Calculated properties

## NiLaSi(100) slab [I41md, tetragonal], film 6.3 angstroms in thickness
PBE results
average distance from each atom to its closest neighbor: 2.538 Å
slab thickness between the outermost nuclei: 4.465 Å
min. internuclear distance: 2.286 Å

## BiSb3Se3Te3 [Pm, monoclinic], freestanding sheet, 3-layer-thick film
revPBE+D3(BJ) results
remark: doubtful: the gap is so narrow that the bands may be crossed or inverted
computed electronic band gap: 0.12 eV

## β′-ZnCu(110) slab, film 12.4 angstroms in thickness
PBEsol results
density of states within about 0.2 eV of the Fermi energy: 0.281 states/eV per atom

## orthorhombic strontium stannate(001) slab [Pnma, orthorhombic], film 5.8 angstroms in thickness
HSE06@PBE results
conduction band minimum below the vacuum level: 3.07 eV

## CoPdO2 delafossite(11-20) slab, film 5.7 angstroms in thickness
PBE results
density of states within about 0.2 eV of the Fermi energy: 0.675 states/eV per atom

## ordered SrHf0.5Zr0.25Ti0.25O3 [P4/m, tetragonal]
PBEsol results
atomic volume: 13.1 Å³ per atom

## ordered MgSe0.4Te0.6(100) slab [C2/m, monoclinic], film 9.2 angstroms in thickness
CHGNet 0.3.0 (machine-learned potential) results
surface energy: 0.18 J/m²

## YB4 (yttrium tetraboride) [P4/mbm, tetragonal], (100) slab, film 3.5 angstroms in thickness
LDA results
surface energy: 2.41 J/m²